Computed values

PBEsol on rescaled r2SCAN geometries predicts that the Ru-Cl pair (Ru on Mo's site and Cl on Mo's site) in Mo (molybdenum) (space group Im3̄m) (108 sites, pair separation 3.06 Å, site-to-site distance 2.73 Å, zero shared host neighbours) (remark: the same calculation in r2SCAN missed its lab check on indium's pairs in Cu and Ag) has a binding energy (positive for attraction) of 0.327 eV.
transition-state theory on RPBE predicts that a single Ta adatom at a close-packed step of Ni(100) (remark: the same calculation in r2SCAN+rVV10 missed its lab check on barriers; the adatom is metastable, as it's lower once it enters or rearranges the surface; the prefactor is assumed, and may be tenfold off) has a push-out rate per path for descending the step at 25 °C of 170000 s⁻¹, a push-out rate per path for descending the step at 100 °C of 4.5e+06 s⁻¹, a push-out rate per path for descending the step at 250 °C of 2e+08 s⁻¹ and a push-out rate per path for descending the step at 400 °C of 1.6e+09 s⁻¹.